Compound; Symmetry; Method; Result
Li4FeP6O18; No. 1; r²SCAN+U; "shortest P–O distance 1.47 angstrom; shortest Li–O distance 1.92 angstrom; shortest Fe–O distance 2.00 angstrom"
Ba2AuZn; No. 38; DFT-r2SCAN; "shortest Au–Zn distance 2.75 angstrom; shortest Ba–Au distance 3.39 angstrom; shortest Ba–Zn distance 3.39 angstrom"
In2GaBi; No. 11; r²SCAN+rVV10; "shortest In–Ga distance 2.78 angstrom; shortest Ga–Bi distance 2.86 angstrom"
Tl5AsS4Cl2; No. 38; r²SCAN+rVV10; "shortest As–S distance 2.17 angstrom; shortest Tl–Cl distance 3.00 angstrom; shortest Tl–S distance 3.01 angstrom"